| Crystal | Symmetry | Case | Method | Remark | Result | lab value |
|---|---|---|---|---|---|---|
| HfTaS2Se2 | C2/m | - | LAK | doubtful: it includes the strain energy of another functional's geometry | formation energy -1.27 eV/atom | - |
| Hg2Cd3Se4Te | Imm2 | - | Stillinger-Weber (force field) | - | bulk modulus B<sub>0</sub> 50 GPa | - |
| CdHg3STe3 | Amm2 | +2% biaxial strain in the (001) plane, other dimensions held | PBE0 | - | calculated smallest valence-to-conduction band gap at the same k-point 0.654 eV | - |
| α-nickel molybdate | - | +1.6% (001) biaxial strain | DFT (r2SCAN) | - | calculated electronic band gap 2.36 eV | unstrained NiMoO4 (C2/m): band gap 2.2 eV |